First-principles data

formula & symmetry & functional & result \\
\hline
RbPHS3 & C2/m & DFT-r2SCAN & centre of gravity of the occupied S 3p states with respect to the top of the valence band -2.25 eV \\
Rb2BaThSe4 & P2/m & r2SCAN+rVV10 & centre of gravity of the occupied Th 5f states with respect to the top of the valence band -0.80 eV; per-atom electron population of the occupied Se(4p) states 5.0; centre of gravity of the occupied Se 4p states with respect to the top of the valence band -1.16 eV \\